DFT results

loss of one H atom from adsorbed COOH to the Mo(321) surface, leaving CO₂* and H*
functional: rev-vdW-DF2
remark: this method missed its lab check
reaction barrier measured from the adsorbed reactant: 0.57 eV

reaction Ru(cyclo[C(CHCH3)CHCHCHCH])* → Ru* + cyclo[C(CHCH3)CHCHCHCH]* on Al-terminated RuAl(100) precovered with 7.4 Al per nm², surface cell area 1.07 nm²
functional: RPBE//rev-vdW-DF2
remark: a lower path, on which other bonds change too, may exist; only an estimate, as no saddle converged
reaction barrier measured from the adsorbed reactant: 1.94 eV